| formula | space group | case | method | remark | result |
|---|---|---|---|---|---|
| ordered Hf$_{0.5}$Zr$_{0.5}$O$_2$ | Pc | complex of an O-site vacancy and a W dopant on a Hf site, polar orthorhombic phase, Hf and Zr in alternate (001) planes, charge +1, spin 1/2, on the O site with 2 Hf and 2 Zr at a mean 2.19 Å, about C1 symmetry, nucleus: Zr with 6 O at 2.06 to 2.23 Å, 3.41 Å from the atom with the most spin | r²SCAN on HSE06 geometries | hardly checked against measurements for such a metal; the isotropic part is numerically unsure by about 3 MHz; the isotropic part lacks core polarization; in a test radical the isotropic part was over 25% off the all-electron value | isotropic ⁹¹Zr hyperfine coupling a 12.0 MHz |
| reaction SiH$_2$I$_2$* → SiH$_2$I* + I* on Ru/Si-terminated CsCl-type RuSi(110) precovered with 12.3 F per nm² | - | cell cross-section 0.97 nm^2 | harmonic transition-state theory on optB88-vdW//rev-vdW-DF2 | the same calculation in rev-vdW-DF2 missed its lab check on clean surfaces' barriers; the layer has a lower arrangement that the search missed; the surface itself rearranges; counts from the reactant's rearranged layer; the top may be too high, as its layer is in a higher form than the reactant's; may include a further rebuilding of the surface; only an estimate, as no saddle converged; further bonds break past the saddle | log10 of the reaction probability per collision from the gas (300 °C, if the layer doesn't block it) -12.6 |
| F-covered α-cristobalite SiO$_2$(101) (4.9 F atoms/nm²) | - | recoil ejection of Si from the surface, T = 0 K, cell area A = 1.63 nm², E$_{recoil}$ = 32.23 eV, outward and ⊥ surface, Si bound to 4 substrate O atoms, height −2.44 Å relative to the topmost atom, single trajectory | r²SCAN molecular dynamics | - | rise of the Si (at 34.25 fs) 3.56 Å; rise of the Si (at 42.48 fs) 4.08 Å; rise of the Si (at 50.21 fs) 4.51 Å; rise of the Si (at 60.47 fs) 5.03 Å; rise of the Si (at 71.51 fs) 5.55 Å |
| C | Fd-3m | Ge on C's site next to O on C's site, charge -1, spin 1/2, about C1 symmetry, nucleus: C with 3 C at 1.48 to 1.49 Å, with the most spin | r²SCAN on HSE06 geometries | in a test radical the isotropic part was over 25% off the all-electron value | isotropic ¹³C hyperfine coupling a 206 MHz; axial ¹³C hyperfine coupling b (A∥ = a + 2b) 75.9 MHz |
| orthorhombic Mo$_2$C | Pbcn | N interstitial, lowest-energy site, N referenced to gas-phase N$_2$ | RPBE on rescaled r²SCAN geometries | not checked against measurements; the lowest interstitial has a host atom off its site, which may take a high barrier to reach; in the undisturbed crystal it would dissolve less, bind to vacancies more strongly and perhaps move faster | solution energy (without zero-point energy) 1.11 eV; solution energy (with zero-point energy from r2SCAN) 1.12 eV |
| the aqueous conversion of [WF4(H2O)2] (octahedral, triplet) to [WF4(H2O)2] (octahedral, singlet) | - | - | ωB97M-V/SMD//B3LYP-D4 with no outer waters | not checked against measurements | standard Gibbs energy change at 25 °C 58.4 kJ/mol |
| otherwise clean silicon (001)-(2×1) surface | - | reaction GeCl3* → GeCl2* + Cl* (decomposition of an adsorbed fragment; the group's Cl moves to a surface Si atom that is two bonds from its site, and its Ge atom bonds to a surface Si atom that is two bonds from its site) at the two atoms of one dimer (Si-GeCl3 and Si-Cl), periodic surface cell, 2.36 nm² | r²SCAN+rVV10 | the path was followed in a higher electronic state; the surface rearranged as it relaxed | zero-point correction to the reaction energy 0.02 eV |
| O vacancy close to the o-Hf$_{0.5}$Zr$_{0.5}$O$_2$(100)/a-Al$_2$O$_3$ heterointerface | - | 0.1 Å into the orthorhombic Hf0.5Zr0.5O2 from interface 2, at a site bonded to 1 Al + 1 Hf + 1 Zr | r2SCAN meta-GGA | one site in one model; shallow levels aren't counted | stable charge with the Fermi level at the VBM of orthorhombic Hf0.5Zr0.5O2 2 e; stable charge with the Fermi level at the CBM of orthorhombic Hf0.5Zr0.5O2 0.00 e |
| hexagonal MoP | P-6m2 | Ca diffusing by the vacancy mechanism, on the Mo sublattice, in a pair with one Mo vacancy | optB86b-vdW on r²SCAN geometries | the same calculation in r2SCAN missed its lab check; a structure wasn't relaxed in its final electronic state | activation energy of diffusion at a fixed vacancy concentration 3.69 eV |
| ferroelectric orthorhombic HfO$_2$ | - | complex of a Ta dopant on a Hf site and a Si dopant on a Hf site, charge -2, spin 1/2, about C1 symmetry, nucleus: Hf with 7 O at 2.05 to 2.30 Å, 3.47 Å from the atom with the most spin | r²SCAN on HSE06 geometries | the electron may be partly the host's own | net spin on the atom (in its Voronoi cell) 0.003 electrons |
| m-ZrO$_2$ | - | complex of a F interstitial and a Cl dopant on an O site, charge +1, spin 1/2, on the O site with 3 Zr at a mean 2.09 Å, about C1 symmetry, nucleus: Zr with 7 O at 2.06 to 2.26 Å, 2.26 Å from the atom with the most spin | r²SCAN on HSE06 geometries | this charge is never the stable one | quadrupole coupling eQVzz/h of ⁹¹Zr -19.0 MHz; net spin on the atom (in its Voronoi cell) -0.006 electrons |
| borosilicate glass with 4 B per 15 Si and one extra Rh atom | - | net charge 0, mean of per-cell minimum-energy sites | DD-PBE0 on r²SCAN geometries | not checked against measurements; the glass is a bond-switching model | solution energy (against a free Rh atom) -0.46 eV |
| amorphous mixed oxide of indium, gallium and zinc in the atomic proportions 5:1:6 | - | O atom (of a hydroxyl; neighbours In at 2.17 Å (which has 5 O), Zn at 2.25 Å (5 O), In at 2.37 Å (5 O); H at 0.973 Å; 0.97 Å from the defect) at an O vacancy holding two H (charge +2; as one H on metal and a hydroxyl; the missing O was bonded to 1 In and 2 Zn; nearest metals Zn at 1.9 Å, Zn at 2.0 Å, In at 2.2 Å, Zn at 2.7 Å and Zn at 3.1 Å) | r2SCAN meta-GGA | such values missed their lab check; a learned potential made the glass; the sign means little, as η is near 1 | quadrupole coupling C_Q of ¹⁷O -6.11 MHz; field-gradient asymmetry η 0.92 |
| an SnS-type monolayer of PbSnTe2 (Sn and Te above, Pb and Te below) | - | relaxed from a polar start | r2SCAN meta-GGA | not checked against measurements | lattice constant along the armchair axis 4.664 Å; lattice constant along the zigzag axis 4.574 Å; thickness between its outer atomic planes 3.12 Å; polar displacement of the metals along the armchair axis 0.197 Å; in-plane 2D polarization 175 pC/m; electrostatic potential step (vacuum above minus below) -0.356 V |
| hafnon (HfSiO$_4$) | - | Ni dopant on a Hf site, charge 0, spin 1, about C1 symmetry, nucleus: Ni with 6 O at 2.02 to 2.21 Å, part of the defect and with the most spin | PBEsol on HSE06 geometries | transition-metal guests' couplings missed their lab check; the orbital term is left out, and may be large | axial ⁶¹Ni hyperfine coupling b (A∥ = a + 2b) 3.22 MHz |
| Si(001) with an overlayer of Al$_2$O$_3$ | - | Al atom (bonded to 5 O at 1.82 to 1.92 Å; 1.9 Å from the defect's centre; 4.9 Å into the amorphous Al2O3 from the interface) at an O vacancy (charge +2; 4.3 Å into the amorphous Al2O3 from the interface) in a stack | HSE06 hybrid DFT | one small model of the interface; includes a wider rearrangement of the stack; an unsure alignment | intrinsic-atomic-orbital (IAO) charge of Al (ground state) 1.32 e |